Computed values

PBEsol ΔSCF on r2SCAN+rVV10 geometries gives a C atom (bonded to 3 H and In; C-In 2.18 Å) of intact adsorbed (3-dimethylaminopropyl)dimethylindium on amorphous InGaZnO4 surface at a coverage of 6.9 OH per nm² (adsorbed at a surface density of 0.86 × 10¹⁴ per cm²) (remark: its lab check passed, but had no case like this; one small patch, and a learned potential made the glass; the surface is metastable, as it has a lower form; partly dissociated, with a bond stretched by over 18%; a bond of the surface opens) a core-level C 1s binding energy (from the vacuum level of the adsorbate-free surface, calibrated to one measured line) of 288.20 eV.
HISS predicts that an extra hydrogen atom in an interstitial position near the boundary between Al2O3 (amorphous) and WSe2 (monolayer) (0.4 Å into the monolayer WSe2 from interface 2, bonded to 1 O at charge +1, bonded to 1 Al at charge -1, Fermi level at the VBM of monolayer WSe2, against H2 molecules) (remark: one site in one model; includes a wider rearrangement of the stack; not converged with the cell's size; not checked against measurements) has a formation energy (charge -1) of 2.14 eV.
rev-vdW-DF2 predicts that the reaction HCOOH* → HCO* + OH* on Ru(0001) precovered with 1.9 chd per nm² (1.59 nm² cell, chd: 1,3-cyclohexadiene) (remark: this method missed its lab check on clean surfaces' barriers; an adsorbed state may be short-lived) has a reverse activation barrier from the separately adsorbed products of 0.83 eV.
r2SCAN with HSE06 band edges gives an iron interstitial in cubic CdS (F-43m) (at the chemical-potential limit giving the lowest formation energy, Δμ(Fe) = 0 eV (elemental reference)) (remark: a lower state may be missing; an unsure finite-size correction; not checked against measurements) a formation energy with Fermi level at valence band top (charge +3) of -1.56 eV.
HSE06 on r2SCAN geometries gives an O atom (bonded to 3 Ga; 3.26 Å from the defect) at an O vacancy (charge 0; the missing O was bonded to 3 Ga; nearest metals Ga at 1.5 Å, Ga at 1.6 Å, Ga at 2.1 Å, Ga at 3.3 Å and Ga at 3.4 Å) in amorphous indium-gallium oxide (1:5 In:Ga) (remark: such values missed their lab check; a learned potential made the glass) a quadrupole coupling C_Q of ¹⁷O of 5.29 MHz.
transition-state theory on RPBE with rev-vdW-DF2's prefactor gives an isolated Cl adatom on clean Ta-terminated θ-TaN(0001) (remark: the same calculation in r2SCAN+rVV10 missed its lab check on barriers) a rate per path of hopping in the easiest direction (25 °C) of 7.4e+06 s⁻¹, a rate per path of hopping in the easiest direction (100 °C) of 1.1e+08 s⁻¹, a rate per path of hopping in the easiest direction (250 °C) of 2.2e+09 s⁻¹ and a rate per path of hopping in the easiest direction (400 °C) of 1.2e+10 s⁻¹.
r²SCAN gives an O atom (bonded to 1 In and 2 Ga; 3.33 Å from the defect) at interstitial H (charge +1; as a hydroxyl; nearest metals Zn at 2.5 Å, Ga at 2.6 Å, In at 2.6 Å, Ga at 2.8 Å and Ga at 2.8 Å) in amorphous mixed oxide of indium, gallium and zinc in the atomic proportions 1:4:1 (remark: such values missed their lab check; a learned potential made the glass; includes a lasting rearrangement of the glass) a quadrupole coupling C_Q of ¹⁷O of 4.74 MHz and a field-gradient asymmetry η of 0.41.
harmonic transition-state theory on RPBE//rev-vdW-DF2 predicts that Al(C2H5)3* → Al(C2H5)2* + C2H5* on Br-precovered, Al-terminated Al3Ti(110) (7.1 Br/nm²) (slab area 1.4 × 10⁻¹⁴ cm² per cell) (remark: the surface itself rearranges; the layer has a lower arrangement that the search missed; the search may have missed a lower arrangement of the layer; may include a further rebuilding of the surface; only an estimate, as no saddle converged; may be too fast, as any rise to the separated fragments isn't counted; the reactant is unbound in this method, so this means little) has a log10 of the forward rate constant in s⁻¹ (200 °C) of -12.8, a log10 of the forward rate constant in s⁻¹ (300 °C) of -8.7 and a log10 of the forward rate constant in s⁻¹ (400 °C) of -5.7.
rev-vdW-DF2 gives Mo(N(CH3)2)4 adsorbed on the Mo(321) surface carrying 16.2 preadsorbed B atoms per nm² (slab area 1.67 × 10⁻¹⁴ cm² per cell) (remark: includes a transfer of charge that depends on the cell, and is probably overstated) a net Bader charge on the adsorbate of 0.46 e, a work function change on adsorption of -1.70 eV and a highest harmonic wavenumber of the adsorbate of 3044 cm-1.
ωB97M-V/SMD//B3LYP-D4 with 12 explicit outer waters predicts that the [Ru(C3H4N2)2(OH)(H2O)3]2+ cation in aqueous media (octahedral, doublet, ligand bound by 2 ring N, protonated at ring N ×2; ligand, in any protonation state: pyrazole) has a total intrinsic atomic orbital charge on the outer waters of 0.37 e.
r2SCAN-D4/SMD//B3LYP-D4 with no outer waters gives the aqueous conversion of [Hf(C6H10NO4)(OH)(H2O)2] (distorted capped trigonal prismatic, singlet, ligand bound by 2 alcohol O, 1 amine N and 1 carboxyl O) to [Hf(C6H11NO4)(OH)2] (octahedral, singlet, ligand bound by 1 alcohol O, 1 alcohol OH, 1 amine N and 1 carboxyl O, protonated at coordinated alcohol O) (balanced by liquid water; ligand, in any protonation state: bicinate) (remark: not checked against measurements) a standard Gibbs energy change at 25 °C of -3.3 kJ/mol.
r2SCAN-D4//ωB97X-D3(BJ) gives the IrCl3···H2O precursor complex on the gas-phase oxidative-addition pathway to IrH(OH)Cl3 (on the triplet surface) (remark: not checked against measurements; strong spin-orbit coupling is left out) an enthalpy at 298 K relative to the separated reactants of -100.4 kJ/mol.